Simulation summary

Q: What does DFT (r2SCAN) give for BaZnV2O7 [P21/c]?
A: The mean Bader charge (Ba) is 1.69 e, the mean Bader charge (Zn) is 1.43 e, the mean Bader charge (V) is 2.24 e and the mean Bader charge (O) is -1.09 e.

Task: estimate the DFT (r2SCAN) result for monoclinic PaFeCsN3 [#11].
Answer: mean Bader charge (Cs) 0.78 e, mean Bader charge (Fe) 1.16 e, mean Bader charge (Pa) 2.54 e and mean Bader charge (N) -1.49 e

Task: estimate the r²SCAN+rVV10 result for Rb2AuIBr6 [P21/c].
Answer: mean Bader charge (Rb) 0.86 e, mean Bader charge (Au) 0.51 e, mean Bader charge (I) 0.17 e and mean Bader charge (Br) -0.40 e

Task: estimate the DFT (r2SCAN) result for monoclinic AlInAg3 [#14].
Answer: mean Bader charge (Ag) -0.32 e, mean Bader charge (In) 0.24 e and mean Bader charge (Al) 0.72 e

Task: estimate the DFT (r2SCAN) result for orthorhombic SnFeTi [#62].
Answer: mean Bader charge (Ti) 1.11 e, mean Bader charge (Fe) -0.35 e and mean Bader charge (Sn) -0.76 e

Q: What does r²SCAN+rVV10 give for PuSn2Sb [P4/mmm]?
A: The mean Bader charge (Pu) is 1.17 e, the mean Bader charge (Sn) is -0.26 e and the mean Bader charge (Sb) is -0.66 e.

Task: estimate the DFT (r2SCAN) result for orthorhombic Hf8NiTe6 [#59].
Answer: mean Bader charge (Ni) -2.16 e, mean Bader charge (Hf) 1.13 e and mean Bader charge (Te) -1.15 e

Q: What does DFT (r2SCAN) give for hexagonal SnZnLa [#194]?
A: The mean Bader charge (La) is 1.45 e, the mean Bader charge (Zn) is -0.37 e and the mean Bader charge (Sn) is -1.08 e.

Task: estimate the r²SCAN+U result for monoclinic PuNaK2Br6 [#14].
Answer: mean Bader charge (K) 0.87 e, mean Bader charge (Na) 0.88 e, mean Bader charge (Pu) 1.95 e and mean Bader charge (Br) -0.76 e

Task: estimate the DFT (r2SCAN) result for orthorhombic Cu5Pd6Ge [#71].
Answer: mean Bader charge (Pd) -0.29 e, mean Bader charge (Cu) 0.23 e and mean Bader charge (Ge) 0.54 e

Task: estimate the DFT (r2SCAN) result for U6Mn [I4/mcm].
Answer: mean Bader charge (U) 0.11 e and mean Bader charge (Mn) -0.66 e

Task: estimate the r²SCAN+rVV10 result for BaIn3Bi2 [C2/m].
Answer: mean Bader charge (Ba) 1.22 e, mean Bader charge (In) 0.07 e and mean Bader charge (Bi) -0.72 e

Task: estimate the r²SCAN+rVV10 result for C10H8AgCuN5O8 [P-1].
Answer: mean Bader charge (Ag) 0.68 e, mean Bader charge (Cu) 1.23 e, mean Bader charge (C) 0.81 e, mean Bader charge (O) -0.99 e, mean Bader charge (N) -0.85 e and mean Bader charge (H) 0.28 e

Q: What does DFT (r2SCAN) give for Sr2Pt4Ga3Ge [P-4m2]?
A: The mean Bader charge (Sr) is 1.44 e, the mean Bader charge (Pt) is -1.18 e, the mean Bader charge (Ga) is 0.52 e and the mean Bader charge (Ge) is 0.26 e.

Task: estimate the DFT (r2SCAN) result for V15Al [Pm-3m].
Answer: mean Bader charge (V) 0.03 e and mean Bader charge (Al) -0.50 e

Q: What does r²SCAN+rVV10 give for monoclinic C7H5NO5Pb [#14]?
A: The mean Bader charge (N) is -1.34 e, the mean Bader charge (H) is 0.33 e, the mean Bader charge (Pb) is 1.50 e, the mean Bader charge (C) is 0.65 e and the mean Bader charge (O) is -1.27 e.